| crystal | symmetry | theory | stiffness coefficient c11 [GPa] | stiffness coefficient c12 [GPa] | stiffness coefficient c13 [GPa] | stiffness coefficient c22 [GPa] | stiffness coefficient c23 [GPa] | stiffness coefficient c33 [GPa] |
|---|---|---|---|---|---|---|---|---|
| AgPdTe2 | Pmma | r2SCAN meta-GGA | 110 | 62.2 | 57.8 | 111 | 72.2 | 107 |